Computed values

| crystal | system | theory | remark | bond length O-Si [Å] | bond length O-Hf (to the adsorbate) [Å] |
|---|---|---|---|---|---|
| dried a-SiO$_2$ with strained, exposed Si atoms and 1.4 free OH groups per nm² | surface O atom (bonded to Si, and to Hf of the adsorbate; 0.2 Å below the adsorbate-free surface's top heavy atom) beside the adsorbed product of the step O-H* + HfCl4 → O-HfCl3* + HCl, coverage 0.69 per nm² | r2SCAN+rVV10 | one small patch, and a learned potential made the glass; the surface is metastable, as it has a lower form; the product may have lower forms | 1.63 | 1.90 |